First-principles data

indium silver oxide InAg3O2 [Cmme], 2 GPa / PET-OMat-S (machine-learned potential) (remark: doubtful: it relaxed to a cell whose proportions differ from the given one's by over 8%) / volume per atom 19 Å³/atom
iridium cobalt silicide IrCoSi2 [P21], uniaxial strain ∥ [001]: +2.4% / MACE-MPA-0 (machine-learned potential) / E_strained − E_unstrained 3.904 meV/atom / uniaxial stress (+ tensile, − compressive) 4.160 GPa
chalcopyrite AgAlSe2 [I-42d], (100) plane strained biaxially by -1.5% / PBE0@PBE / theoretical Eg 2.8 eV [experiment: unstrained AgAlSe2 (chalcopyrite, I-42d): band gap 2.55 eV]
Hf4CN3 [Cmmm], uniaxial strain ∥ [010]: -0.75% / DFT-PBEsol / theoretical Eg 0.0 eV
ZnS [P63/mmc] / mBJ / theoretical Eg 2.0 eV [experiment: ZnS (zincblende, F-43m): band gap 3.8 eV (direct)]
HfTiN2 [P4/mmm] / WC+SOC / density of states within about 0.2 eV of the Fermi energy 0.382 states/eV per atom / average vF 7.783 10⁵ m/s
Mo-Ru compound MoRu [P4/mmm] / DFT-PBEsol (remark: without LO-TO splitting) / highest optical phonon frequency at Γ 214 cm-1
calcium zinc oxide CaZnO2 [P3m1], (11-20) plane strained biaxially by -3% / DFT (LDA) / strain perpendicular to the (11-20) plane 4.258 %